Computed values

Compound	Symmetry	System	Method	Remark	Surface energy [J/m2]
Ba1 Ge3 Zn1(100) surface	I4mm, No. 107	7.1 Å thick layer	BLYP	doubtful: it includes the strain energy of another functional's geometry	0.24
In2 Pt1 Sc1(100) surface	I4/mmm, No. 139	4.5 Å thick layer	SevenNet-0 (machine-learned potential)	-	0.81
Pd5 V1(100) surface	Cmmm, No. 65	5.8 Å thick layer	MEAM (force field)	-	2.03
Ca4 In2 O1(001) surface	I41/amd, No. 141	13.7 Å thick layer	SevenNet-0 (machine-learned potential)	-	0.40
Ge3 Sn1(10-10) surface	R-3, No. 148	9.0 Å thick layer	DFT-PBEsol	-	0.55
S4 Sn1 Zr1(100) surface	P21, No. 4	18.7 Å thick layer	mBEEF	doubtful: it includes the strain energy of another functional's geometry	0.33
Cu1 Si3 Y1(100) surface	P2/m, No. 10	7.9 Å thick layer	DFT-PBEsol	-	1.39
Be1 Na1 Sb1(11-20) surface	P63/mmc, No. 194	6.2 Å thick layer	hybrid DFT (HSE06)	-	0.75